Simulation summary

When the band of the O-H stretch of OH bonded to Si (one mode per cell) at the reacting site after the step Ru(chd)(CO)3 → Ru(chd)(CO)2* + CO (chd = 1,3-cyclohexadiene) on α-cristobalite SiO₂(101) with a single-silanol density of 4.9 nm⁻² (1.6 nm² cell) is calculated with rev-vdW-DF2 (remark: such values missed their lab check in r2SCAN+rVV10; the product may have lower forms), the vibrational frequency in the harmonic approximation is 3688 cm⁻¹.